amorphous mixed oxide of indium, gallium and zinc in the atomic proportions 2:1:3, O vacancy holding one H (charge 0; with one electron trapped on metals) by r2SCAN (remark: not checked against measurements; a learned potential made the glass; such forms are almost never the stable ones; most sites may ionize in a larger cell) → site-averaged root-mean-square width of the overall ESR hyperfine envelope from In, Ga and H nuclei (6 sites) 254.7 mT, minimum standard deviation of the full EPR spectrum due to In, Ga and H hyperfine coupling among 6 sites 65.3 mT, highest root-mean-square width of the overall ESR hyperfine envelope from In, Ga and H nuclei among 6 sites 519.3 mT, 1σ scatter over 6 sites in the square root of the second central moment of the full ESR spectrum from In, Ga and H hyperfine splittings 155.4 mT
amorphous ternary oxide containing gallium and zinc in a mole ratio of 1 to 2, O vacancy (charge +1; the missing O was bonded to 1 Ga and 3 Zn; nearest metals Zn at 2.0 Å, Zn at 2.1 Å, Zn at 2.3 Å, Zn at 3.0 Å and Ga at 3.0 Å) by HSE06 on r2SCAN geometries (remark: not checked against measurements; a learned potential made the glass; this form is never the stable one in HSE06) → overall ESR hyperfine broadening from In, Ga and H nuclei (standard deviation σ) 1.4 mT, standard deviation of the complete electron paramagnetic resonance line shape from hyperfine coupling to all indium, gallium and hydrogen nuclei but the single largest contributor 0.8 mT, effective fraction of the ~160-atom cell over which the spin is delocalised (participation ratio) 0.060
amorphous mixed oxide of indium, gallium and zinc in the atomic proportions 2:3:1, O vacancy (charge +1) by LAK on r2SCAN geometries (remark: not checked against measurements; a learned potential made the glass; such forms are almost never the stable ones; some sites may ionize in a larger cell; some sites aren't minima in HSE06) → site-averaged root-mean-square width of the overall ESR hyperfine envelope from In, Ga and H nuclei (26 sites) 228.6 mT, minimum standard deviation of the full EPR spectrum due to In, Ga and H hyperfine coupling among 26 sites 9.0 mT, highest root-mean-square width of the overall ESR hyperfine envelope from In, Ga and H nuclei among 26 sites 709.8 mT, 1σ scatter over 26 sites in the square root of the second central moment of the full ESR spectrum from In, Ga and H hyperfine splittings 210.1 mT
amorphous mixed oxide of indium, gallium and zinc in the atomic proportions 10:1:1, interstitial H (charge 0; as H on metal; nearest metals Zn at 1.7 Å, In at 2.2 Å, In at 2.8 Å, In at 3.0 Å and Ga at 3.2 Å) by r2SCAN (remark: not checked against measurements; a learned potential made the glass; the structure isn't a minimum in HSE06; this form is never the stable one in HSE06) → overall ESR hyperfine broadening from In, Ga and H nuclei (standard deviation σ) 20.5 mT, standard deviation of the complete electron paramagnetic resonance line shape from hyperfine coupling to all indium, gallium and hydrogen nuclei but the single largest contributor 15.0 mT, effective fraction of the ~180-atom cell over which the spin is delocalised (participation ratio) 0.039
amorphous mixed oxide of indium, gallium and zinc in the atomic proportions 1:1:2, O vacancy (charge +1; the missing O was bonded to 2 In and 2 Zn; nearest metals Zn at 1.7 Å, In at 2.3 Å, In at 2.8 Å, Zn at 3.1 Å and Ga at 3.1 Å) by HSE06 on r2SCAN geometries (remark: not checked against measurements; a learned potential made the glass; it may ionize in a larger cell; this form is never the stable one in HSE06) → overall ESR hyperfine broadening from In, Ga and H nuclei (standard deviation σ) 302.1 mT, standard deviation of the complete electron paramagnetic resonance line shape from hyperfine coupling to all indium, gallium and hydrogen nuclei but the single largest contributor 20.0 mT, effective fraction of the ~160-atom cell over which the spin is delocalised (participation ratio) 0.056
amorphous ternary oxide containing gallium and zinc in a mole ratio of 2 to 1, O vacancy (charge +1; the missing O was bonded to 3 Ga; nearest metals Ga at 1.5 Å, Ga at 2.0 Å, Ga at 2.9 Å, Zn at 3.4 Å and Ga at 3.5 Å) by r2SCAN (remark: not checked against measurements; a learned potential made the glass; this form is never the stable one in HSE06) → overall ESR hyperfine broadening from In, Ga and H nuclei (standard deviation σ) 57.1 mT, standard deviation of the complete electron paramagnetic resonance line shape from hyperfine coupling to all indium, gallium and hydrogen nuclei but the single largest contributor 37.9 mT, effective fraction of the ~170-atom cell over which the spin is delocalised (participation ratio) 0.048
amorphous Ga-Zn oxide (Ga:Zn = 1:5), interstitial H (charge 0; as H on metal; nearest metals Zn at 1.7 Å, Zn at 1.8 Å, Zn at 3.1 Å, Zn at 3.3 Å and Ga at 3.3 Å) by r2SCAN (remark: not checked against measurements; a learned potential made the glass; the structure isn't a minimum in HSE06; this form is never the stable one in HSE06) → overall ESR hyperfine broadening from In, Ga and H nuclei (standard deviation σ) 5.1 mT, standard deviation of the complete electron paramagnetic resonance line shape from hyperfine coupling to all indium, gallium and hydrogen nuclei but the single largest contributor 0.5 mT, effective fraction of the ~150-atom cell over which the spin is delocalised (participation ratio) 0.104
amorphous mixed oxide of indium, gallium and zinc in the atomic proportions 1:1:4, O vacancy (charge +1; the missing O was bonded to 3 Zn; nearest metals Zn at 1.9 Å, Zn at 1.9 Å, Zn at 2.5 Å, Zn at 3.0 Å and Zn at 3.0 Å) by r2SCAN (remark: not checked against measurements; a learned potential made the glass; it may ionize in a larger cell; this form is never the stable one in HSE06) → overall ESR hyperfine broadening from In, Ga and H nuclei (standard deviation σ) 30.9 mT, standard deviation of the complete electron paramagnetic resonance line shape from hyperfine coupling to all indium, gallium and hydrogen nuclei but the single largest contributor 18.7 mT, effective fraction of the ~160-atom cell over which the spin is delocalised (participation ratio) 0.089
amorphous In-Ga oxide (In:Ga = 1:2), O vacancy (charge +1; the missing O was bonded to 2 In and 2 Ga; nearest metals Ga at 1.8 Å, In at 2.1 Å, In at 2.2 Å, Ga at 2.5 Å and Ga at 3.8 Å) by LAK on r2SCAN geometries (remark: not checked against measurements; a learned potential made the glass; this form is never the stable one in HSE06) → overall ESR hyperfine broadening from In, Ga and H nuclei (standard deviation σ) 65.4 mT, standard deviation of the complete electron paramagnetic resonance line shape from hyperfine coupling to all indium, gallium and hydrogen nuclei but the single largest contributor 23.4 mT, effective fraction of the ~180-atom cell over which the spin is delocalised (participation ratio) 0.044
low-density amorphous InGaZnO4 (5.53 g/cm³), O vacancy holding two H (charge +1; as two H on metals; the missing O was bonded to 1 Ga and 2 Zn; nearest metals Zn at 1.8 Å, Ga at 2.2 Å, Zn at 2.5 Å, Zn at 3.3 Å and Ga at 3.7 Å) by LAK on r2SCAN geometries (remark: not checked against measurements; a learned potential made the glass; the structure isn't a minimum in HSE06; this form is never the stable one in HSE06) → overall ESR hyperfine broadening from In, Ga and H nuclei (standard deviation σ) 9.9 mT, standard deviation of the complete electron paramagnetic resonance line shape from hyperfine coupling to all indium, gallium and hydrogen nuclei but the single largest contributor 6.4 mT, effective fraction of the ~170-atom cell over which the spin is delocalised (participation ratio) 0.076
amorphous mixed oxide of indium, gallium and zinc in the atomic proportions 2:1:2, O vacancy (charge +1; the missing O was bonded to 1 In, 1 Ga and 1 Zn; nearest metals Ga at 1.8 Å, Zn at 1.9 Å, In at 2.4 Å, Zn at 3.3 Å and Zn at 3.4 Å) by LAK on r2SCAN geometries (remark: not checked against measurements; a learned potential made the glass; this form is never the stable one in HSE06) → overall ESR hyperfine broadening from In, Ga and H nuclei (standard deviation σ) 29.3 mT, standard deviation of the complete electron paramagnetic resonance line shape from hyperfine coupling to all indium, gallium and hydrogen nuclei but the single largest contributor 6.9 mT, effective fraction of the ~160-atom cell over which the spin is delocalised (participation ratio) 0.060
amorphous In-Ga-Zn oxide (In:Ga:Zn = 1:3:6), O vacancy holding one H (charge 0; with one electron trapped on metals) by HSE06 on r2SCAN geometries (remark: not checked against measurements; a learned potential made the glass; such forms are almost never the stable ones; some sites may ionize in a larger cell) → site-averaged root-mean-square width of the overall ESR hyperfine envelope from In, Ga and H nuclei (14 sites) 57.3 mT, minimum standard deviation of the full EPR spectrum due to In, Ga and H hyperfine coupling among 14 sites 2.7 mT, highest root-mean-square width of the overall ESR hyperfine envelope from In, Ga and H nuclei among 14 sites 109.0 mT, 1σ scatter over 14 sites in the square root of the second central moment of the full ESR spectrum from In, Ga and H hyperfine splittings 38.4 mT
amorphous mixed oxide of indium, gallium and zinc in the atomic proportions 1:2:1, interstitial H (charge 0; as H on metal; nearest metals Ga at 1.7 Å, Ga at 2.7 Å, In at 2.9 Å, Ga at 3.0 Å and Ga at 3.1 Å) by r2SCAN (remark: not checked against measurements; a learned potential made the glass; this form is never the stable one in HSE06) → overall ESR hyperfine broadening from In, Ga and H nuclei (standard deviation σ) 20.5 mT, standard deviation of the complete electron paramagnetic resonance line shape from hyperfine coupling to all indium, gallium and hydrogen nuclei but the single largest contributor 11.7 mT, effective fraction of the ~170-atom cell over which the spin is delocalised (participation ratio) 0.029
amorphous ternary oxide containing gallium and zinc in a mole ratio of 5 to 1, O vacancy (charge +1; the missing O was bonded to 3 Ga; nearest metals Ga at 1.6 Å, Ga at 2.7 Å, Ga at 2.8 Å, Ga at 3.1 Å and Ga at 3.4 Å) by LAK on r2SCAN geometries (remark: not checked against measurements; a learned potential made the glass; this form is never the stable one in HSE06) → overall ESR hyperfine broadening from In, Ga and H nuclei (standard deviation σ) 162.9 mT, standard deviation of the complete electron paramagnetic resonance line shape from hyperfine coupling to all indium, gallium and hydrogen nuclei but the single largest contributor 4.2 mT, effective fraction of the ~170-atom cell over which the spin is delocalised (participation ratio) 0.020
amorphous In-Ga-Zn oxide (In:Ga:Zn = 1:4:1), O vacancy holding one H (charge 0; as H on metal; the missing O was bonded to 2 Ga; nearest metals Ga at 1.8 Å, Ga at 2.5 Å, Zn at 2.7 Å, Ga at 2.8 Å and Zn at 3.0 Å) by r2SCAN (remark: not checked against measurements; a learned potential made the glass; this form is never the stable one in HSE06) → overall ESR hyperfine broadening from In, Ga and H nuclei (standard deviation σ) 110.9 mT, standard deviation of the complete electron paramagnetic resonance line shape from hyperfine coupling to all indium, gallium and hydrogen nuclei but the single largest contributor 24.4 mT, effective fraction of the ~170-atom cell over which the spin is delocalised (participation ratio) 0.037
amorphous In-Zn oxide (In:Zn = 1:3), O vacancy (charge +1; the missing O was bonded to 1 In and 3 Zn; nearest metals In at 1.9 Å, Zn at 2.2 Å, Zn at 2.5 Å, Zn at 2.5 Å and In at 3.3 Å) by LAK on r2SCAN geometries (remark: not checked against measurements; a learned potential made the glass; it may ionize in a larger cell; this form is never the stable one in HSE06) → overall ESR hyperfine broadening from In, Ga and H nuclei (standard deviation σ) 330.2 mT, standard deviation of the complete electron paramagnetic resonance line shape from hyperfine coupling to all indium, gallium and hydrogen nuclei but the single largest contributor 35.6 mT, effective fraction of the ~150-atom cell over which the spin is delocalised (participation ratio) 0.066
a-Ga2O3, O vacancy (charge +1; the missing O was bonded to 3 Ga; nearest metals Ga at 1.8 Å, Ga at 1.8 Å, Ga at 1.9 Å, Ga at 3.4 Å and Ga at 3.5 Å) by r2SCAN (remark: not checked against measurements; a learned potential made the glass; this form is never the stable one in HSE06) → overall ESR hyperfine broadening from In, Ga and H nuclei (standard deviation σ) 100.3 mT, standard deviation of the complete electron paramagnetic resonance line shape from hyperfine coupling to all indium, gallium and hydrogen nuclei but the single largest contributor 3.4 mT, effective fraction of the ~180-atom cell over which the spin is delocalised (participation ratio) 0.030
amorphous ternary oxide containing indium and zinc in a mole ratio of 1 to 1, interstitial H (charge 0; with a neutral H atom or a hole on O) by HSE06 on r2SCAN geometries (remark: not checked against measurements; a learned potential made the glass; such forms are almost never the stable ones; most sites ionize in HSE06) → site-averaged root-mean-square width of the overall ESR hyperfine envelope from In, Ga and H nuclei (10 sites) 20.1 mT, minimum standard deviation of the full EPR spectrum due to In, Ga and H hyperfine coupling among 10 sites 15.2 mT, highest root-mean-square width of the overall ESR hyperfine envelope from In, Ga and H nuclei among 10 sites 29.7 mT, 1σ scatter over 10 sites in the square root of the second central moment of the full ESR spectrum from In, Ga and H hyperfine splittings 5.2 mT
amorphous ternary oxide containing indium and gallium in a mole ratio of 2 to 1, O vacancy (charge +1; the missing O was bonded to 4 In; nearest metals In at 1.9 Å, In at 2.1 Å, In at 2.3 Å, In at 2.5 Å and Ga at 3.4 Å) by LAK on r2SCAN geometries (remark: not checked against measurements; a learned potential made the glass; it may ionize in a larger cell; this form is never the stable one in HSE06) → overall ESR hyperfine broadening from In, Ga and H nuclei (standard deviation σ) 178.2 mT, standard deviation of the complete electron paramagnetic resonance line shape from hyperfine coupling to all indium, gallium and hydrogen nuclei but the single largest contributor 101.4 mT, effective fraction of the ~180-atom cell over which the spin is delocalised (participation ratio) 0.088
amorphous ternary oxide containing indium and gallium in a mole ratio of 1 to 5, interstitial H (charge 0; as H on metal; nearest metals Ga at 2.1 Å, Ga at 2.1 Å, Ga at 2.6 Å, Ga at 3.0 Å and Ga at 3.1 Å) by LAK on r2SCAN geometries (remark: not checked against measurements; a learned potential made the glass; this form is never the stable one in HSE06) → overall ESR hyperfine broadening from In, Ga and H nuclei (standard deviation σ) 22.8 mT, standard deviation of the complete electron paramagnetic resonance line shape from hyperfine coupling to all indium, gallium and hydrogen nuclei but the single largest contributor 7.7 mT, effective fraction of the ~180-atom cell over which the spin is delocalised (participation ratio) 0.022
amorphous ternary oxide containing indium and zinc in a mole ratio of 1 to 5, interstitial H (charge 0; as H on metal; nearest metals Zn at 1.7 Å, Zn at 2.2 Å, Zn at 2.6 Å, In at 2.6 Å and Zn at 2.6 Å) by LAK on r2SCAN geometries (remark: not checked against measurements; a learned potential made the glass; this form is never the stable one in HSE06) → overall ESR hyperfine broadening from In, Ga and H nuclei (standard deviation σ) 18.7 mT, standard deviation of the complete electron paramagnetic resonance line shape from hyperfine coupling to all indium, gallium and hydrogen nuclei but the single largest contributor 9.4 mT, effective fraction of the ~150-atom cell over which the spin is delocalised (participation ratio) 0.046
amorphous ternary oxide containing gallium and zinc in a mole ratio of 1 to 1, interstitial H (charge 0; as H on metal; nearest metals Zn at 1.8 Å, Zn at 1.9 Å, Ga at 2.5 Å, Ga at 3.2 Å and Zn at 3.5 Å) by r2SCAN (remark: not checked against measurements; a learned potential made the glass; the structure isn't a minimum in HSE06; this form is never the stable one in HSE06) → overall ESR hyperfine broadening from In, Ga and H nuclei (standard deviation σ) 14.6 mT, standard deviation of the complete electron paramagnetic resonance line shape from hyperfine coupling to all indium, gallium and hydrogen nuclei but the single largest contributor 1.8 mT, effective fraction of the ~160-atom cell over which the spin is delocalised (participation ratio) 0.042
amorphous In-Ga-Zn oxide (In:Ga:Zn = 4:2:3), O vacancy (charge +1; the missing O was bonded to 3 In and 1 Zn; nearest metals Zn at 2.0 Å, In at 2.1 Å, In at 2.6 Å, In at 3.1 Å and Zn at 3.6 Å) by HSE06 on r2SCAN geometries (remark: not checked against measurements; a learned potential made the glass; it may ionize in a larger cell; this form is never the stable one in HSE06) → overall ESR hyperfine broadening from In, Ga and H nuclei (standard deviation σ) 304.3 mT, standard deviation of the complete electron paramagnetic resonance line shape from hyperfine coupling to all indium, gallium and hydrogen nuclei but the single largest contributor 48.1 mT, effective fraction of the ~170-atom cell over which the spin is delocalised (participation ratio) 0.060
amorphous ternary oxide containing indium and zinc in a mole ratio of 2 to 1, interstitial H (charge 0; as H on metal; nearest metals Zn at 1.8 Å, Zn at 1.9 Å, Zn at 2.4 Å, In at 2.6 Å and In at 2.9 Å) by r2SCAN (remark: not checked against measurements; a learned potential made the glass; the structure isn't a minimum in HSE06; this form is never the stable one in HSE06) → overall ESR hyperfine broadening from In, Ga and H nuclei (standard deviation σ) 16.9 mT, standard deviation of the complete electron paramagnetic resonance line shape from hyperfine coupling to all indium, gallium and hydrogen nuclei but the single largest contributor 8.4 mT, effective fraction of the ~170-atom cell over which the spin is delocalised (participation ratio) 0.042